[r2SCAN+rVV10] perovskite SrZrO3:Mg (1 Mg_Sr per 8 f.u.), stress-relaxed, Pm phase (remark: not checked against measurements): Δr_max(O) from the ideal site = 0.78 angstrom
[r2SCAN+rVV10] a (110) superlattice of perovskite SrTiO3 and CaTiO3, 1 and 3 cation planes in turn, stress-free, space group Pcc2 (remark: not checked against measurements): Δr_max(O) from the ideal site = 0.43 angstrom